## MoW₂Si₆ (#12), ε_biax = +0.5% in the (010) plane
MACE-MPA-0 (machine-learned potential) results
remark: without LO-TO splitting
ω_max(Γ): 393 cm^-1

## Ni3Ag3Sn2 (Pm)
PET-OMat-S (machine-learned potential) results
remark: without LO-TO splitting
ω_max(Γ): 226 cm^-1

## Ga₃InTe₂Se₂ (#156)
PET-OMat-S+D3(BJ) (machine-learned potential) results
remark: without LO-TO splitting
ω_max(Γ): 278 cm^-1

## CoRu₇ (#229)
GFN1-xTB (tight binding) results
remark: without LO-TO splitting
ω_max(Γ): 142 cm^-1

## Al₂Ga₄N₅As (#156)
SevenNet-0 (machine-learned potential) results
remark: without LO-TO splitting
ω_max(Γ): 723 cm^-1

## cubic LaAlO3 (Pm-3m), +1.5% biaxial strain in the (001) plane
LDA results
remark: without LO-TO splitting
ω_max(Γ): 737 cm^-1

## HfSnS₂Se₂ (#10)
PBE+D3(BJ) results
remark: without LO-TO splitting
ω_max(Γ): 304 cm^-1

## CTa₂ (#164), lattice fixed to that of CV₂
PBE results
remark: without LO-TO splitting
ω_max(Γ): 849 cm^-1

## TiO2 (P42/mnm), on the lattice of SnO2
MACE-MPA-0 (machine-learned potential) results
remark: without LO-TO splitting
ω_max(Γ): 615 cm^-1
experiment: unstrained TiO2 (rutile, P42/mnm): highest zone-centre phonon 826 cm⁻¹ (B2g, highest Raman-active mode)

## Be₄HgTe₅ (#82)
PET-OMat-S (machine-learned potential) results
remark: without LO-TO splitting
ω_max(Γ): 461 cm^-1

## Sn₃TiS₆Se₂ (#8)
PET-MAD-S 1.6+D3(BJ) (machine-learned potential) results
remark: without LO-TO splitting
ω_max(Γ): 344 cm^-1

## LiAg2Ga (Fm-3m)
PET-MAD-S 1.6 (machine-learned potential) results
remark: without LO-TO splitting
ω_max(Γ): 340 cm^-1